Computed values

Within PBEsol on HSE06 geometries, interstitial O (charge -2; 2.8 Å into the amorphous HfO2 from the interface; nearest its centre are O at 0.0 Å, Hf at 2.0 Å and Hf at 2.3 Å) in a stack of amorphous HfO2 on amorphous SiO2 (remark: atoms' shifts narrowly missed their lab check; one small model of the interface; includes a wider rearrangement of the stack; atoms move off their sites) is found to have a defect-induced initial-state ΔEB(Hf 4f) for one atom at a distance of 2.0 Å from the defect center of -0.61 eV, a defect-induced Hf 4f XPS binding energy shift in the initial-state approximation for the one atom of the lower-valued of 2 types located 2.3 Å from the center of the defect of -0.83 eV, a defect-induced initial-state Hf 4f binding-energy shift for one atom 2.3 Å from the defect center (higher-valued of 2 site types at that distance) of -0.45 eV, a defect-induced initial-state ΔEB(O 1s) for one atom at a distance of 2.4 Å from the defect center of -0.51 eV, a defect-induced initial-state ΔEB(O 1s) for one atom at a distance of 2.5 Å from the defect center of -0.34 eV and a change in O 1s binding energy on introducing the defect (initial-state model, 2-atom average at 2.6 Å from the defect centre) of -0.41 eV.